formula  space group  functional  relative energy E<sub>rel</sub> (reference: Pa-3 structure) [meV/atom]
carbon dioxide  Pbcn  SevenNet-l3i5+D3(BJ) (machine-learned potential)  4.79